Calculated properties

1. Cu<sub>2</sub>BaGeO<sub>4</sub> in P-3m1, #164: MACE-MPA-0 (machine-learned potential) bulk modulus 51 GPa